## Sc3CuCd3Si2 (space group P-62m)
SevenNet-l3i5 (machine-learned potential) results
bulk modulus: 93 GPa

## Ca4BiTe2I (space group I4/mmm)
DFT (PBEsol) results
bulk modulus: 35 GPa